When MgY2Cu in P4/mmm (on the lattice of MgY2Ag) is calculated with r²SCAN, the basal-plane resistivity scaling figure of merit (ρ_0λ) is 12.88 10⁻¹⁶ Ω m² and the ρ_0 × λ (∥ c) is 16.54 10⁻¹⁶ Ω m².